With MACE-MPA-0 (machine-learned potential), we obtain for tetragonal RbKMgSnTe$_4$ (P422) a Voigt–Reuss–Hill shear modulus of 7.60 GPa, a Young's modulus E in the Hill approximation of 19.24 GPa, a maximum zone-centre phonon frequency ω$_{max}$ of the modelled cell of 230.3 cm-1, an energy relative to the I222 ordering of 0.402 meV/atom, a Hill-averaged Poisson ratio of 0.266 and a longitudinal wave velocity of the polycrystalline aggregate of 2.373 km/s.
Calculations on tetragonal La$_2$CoIn$_8$ (P4/mmm) with SevenNet-l3i5 (machine-learned potential) yield a Voigt–Reuss–Hill shear modulus of 18.06 GPa, a Young's modulus E in the Hill approximation of 48.96 GPa, an elastic modulus C$_{11}$ of 82.69 GPa, an elastic modulus C$_{12}$ of 45.81 GPa, an elastic modulus C$_{13}$ of 44.10 GPa and an elastic modulus C$_{33}$ of 74.95 GPa.